Calculated properties

Crystal & Symmetry & Case & Theory & Remark & Result \\
\hline
HN(CH3)2 on a NiSi(010) surface terminated by both Ni and Si atoms (indexed with b < a < c) & - & - & detailed balance with unit sticking on rev-vdW-DF2 & this method missed its lab check on binding energies & desorption rate constant at 200 °C, log10(k/s⁻¹) 2.8; desorption rate constant at 300 °C, log10(k/s⁻¹) 5.3; desorption rate constant at 400 °C, log10(k/s⁻¹) 7.0 \\
reactant complex of the gas-phase abstraction Cu(acac)2 + NH2 → Cu(CH3C(O)CHC(CH2)O)(acac) + NH3 & - & triplet; acac: acetylacetonate & PW6B95-D3(BJ)//ωB97X-D3(BJ) & not checked against measurements & H_rel (298 K, separated reactants as zero) -16.3 kJ mol⁻¹ \\
rock-salt PbS & - & Na on the Pb site & r2SCAN+rVV10 with HSE06 band edges & this method missed its lab check & most positive stable charge state 0.00 e; minimum stable charge state -1 e \\
unsupported (100) nanosheet comprising 6 cationic layers of orthorhombic Pca21-ZrO2 & - & polar axis: c, adsorbed NH3: 1 per face, cell area: 26 Å² & one-shot HSE06 on r2SCAN+rVV10 orbitals and geometries & not checked against measurements; the bare film is only metastable & ΔE per adsorbed NH3 with respect to the clean film (negative when adsorption is favored) -0.893 eV \\
a-CaMgSi2O6 & - & reaction Ca-O + H2 → Ca-H + H-O of one molecule with one Ca-O bond, at one 2.47 Å bond picked as typical, with the attacked Ca bonded to 5 O, and the leaving O to 1 Si, 2 Mg and 1 Ca at angles of 92°, 97° and 117° to the bond, with the molecule beside it, before it reacts & r2SCAN+rVV10 & a learned potential made the glass & atoms-in-molecules (AIM) charge on the Ca undergoing attack 1.62 e; net Bader charge on the departing O -1.63 e; net Bader charge on the reacting molecule's attacking H 0.02 e; q_Bader(transferred H) -0.03 e \\
amorphous In-Zn-O with In:Zn = 2:1 & - & In atom (neighbours O at 2.13, 2.14, 2.18, 2.23 and 2.24 Å; H at 1.95 Å; nearest metal Zn at 3.29 Å; 1.95 Å from the defect) at an O vacancy holding one H (charge -1; as H on metal; the missing O was bonded to 4 In; nearest metals In at 2.0 Å, In at 2.2 Å, In at 2.3 Å, In at 2.6 Å and Zn at 3.5 Å) & r2SCAN & not checked against measurements; a learned potential made the glass; it may ionize in a larger cell; metals trap two of the electrons, and in HSE06 such forms are almost never as stable as charge +1; without the cell's charged background, about 0.2 eV higher per unit of positive charge; with the core hole its sign may differ & In 1s binding energy shift without final-state effects, relative to the In average in the defect-free film -0.09 eV; initial-state In 1s core-level shift (CLS) from the same atom's binding energy in the pristine structure -0.08 eV \\
the aqueous cleavage of the Ge-Ge bond of Ge(GeH3)2(OH)-GeH3 (a cluster model of germanium) by acid hydrolysis with H3O⁺ & - & 3 further explicit waters, etchant at 1 mol/L, direct path with no adduct & PBE0-D3(BJ)/SMD//B3LYP-D4 & this method missed its lab check; probably too high, as the hydronium must stay beside the bond; ωB97M-V's barriers for Ge and SiGe are far above those from measured etch rates & overall free-energy barrier ΔG‡ (25 °C, largest climb from the reactants or any earlier minimum) 164.6 kJ mol⁻¹; per-bond log10 TST rate (rate in s⁻¹) for 1 M etchant at T = 25 °C -16.0 \\
ordered Mg0.25Zn0.75Se & P-43m & Bi on the Mg site, ordered phase of the alloy & r2SCAN & - & nearest-neighbour Bi–Se distance, charge state 0 2.78 Å; Bi dopant offset from the lattice site at q = 0 0.66 Å \\
bare (0001) surface of α-Al2O3 & - & surface Al atom (bonded to 3 O, and to O of the adsorbate; 0.5 Å above the adsorbate-free surface's top heavy atom) beside intact adsorbed HCHO, surface coverage 0.73 nm⁻² & PBEsol ΔSCF on r2SCAN+rVV10 geometries & - & binding energy offset of the aluminum 2p3/2 photoemission peak from the substrate's own peak -0.08 eV \\
Si2Zr & Cmcm & bound F–vacancy pair, with the vacancy on the Si site,, energetically preferred site on the silicon sublattice, fluorine adjacent to 2 Zr and 3 Si & RPBE on rescaled r2SCAN geometries & not checked against measurements & interstitial F–vacancy binding energy without zero-point correction (positive = attractive) 1.95 eV; zero-point-corrected vacancy binding energy E_bind of interstitial F (ZPE from r2SCAN, positive when binding is favorable) 1.97 eV \\
amorphous In-Zn oxide (In:Zn = 1:2) & - & O atom (neighbours Zn at 1.95 Å (which has 4 O), Zn at 1.98 Å (4 O), In at 2.09 Å (5 O), In at 2.21 Å (5 O)), defect-free, quenched sample 3, 1 eV broadening, energy scale calibrated to ZnO's measured peak & r2SCAN with a full core hole & not checked against measurements; a learned potential made the glass & X-ray absorption cross-section σ at O K-edge peak 1 of 4 0.75 Mb; σ_peak (O K-edge, 2nd of 4 peaks) 0.84 Mb; absolute height of the 3rd of 4 oxygen K-edge absorption peaks 0.84 Mb; maximum cross-section of the 4th of 4 peaks in the O K-edge absorption spectrum 0.42 Mb \\
amorphous In-Ga-Zn oxide (In:Ga:Zn = 1:2:1) & - & In atom (with a share of the trapped electrons; neighbours O at 2.06, 2.15, 2.33 and 2.64 Å; nearest metal Zn at 2.53 Å; 3.44 Å from the defect) at interstitial H (charge -1; as a hydroxyl; nearest metals Zn at 2.3 Å, Zn at 2.4 Å, Ga at 2.6 Å, Zn at 2.8 Å and Ga at 3.1 Å) & HSE06 ΔSCF on r2SCAN geometries & not checked against measurements; a learned potential made the glass; metals trap two of the electrons, and in HSE06 such forms are almost never as stable as charge +1; without the cell's charged background, about 0.2 eV higher per unit of positive charge & In 3d binding energy relative to the average for indium in the defect-free film -0.39 eV \\